- initially bare AlN(10-10), after adsorbing 13.0 Cl per nm², 0.93 nm² cell: r2SCAN+rVV10 (remark: a rebuilt layer, which a real surface needn't reach) average Bader charge on surface N atoms with 1 added Cl, after surface modification -1.67 e, average backbond length to Al after the modification for surface N bound to 1 of the added Cl (intact backbonds only) 1.898 angstrom